First-principles data

compound	case	functional	remark	EB(Ti 2p3/2) (adsorbate-free surface E_vac = 0, calibrated to one experimental line) [eV]
hydroxylated alpha-phase Al₂O₃ (0001) with 15.3 × 10¹⁴ bridging OH groups per cm²	Ti atom (bonded to 4 O, and to O of the surface) of intact adsorbed Ti(OEt)4, coverage 0.73 per nm²	r2SCAN ΔSCF on r2SCAN+rVV10 geometries	its lab check passed, but had no case like this; its calibration, in a metal, may not carry over; less sure, as electrons probably drifted into a level that the hole pulls down; less sure for a transition metal in a compound	462.14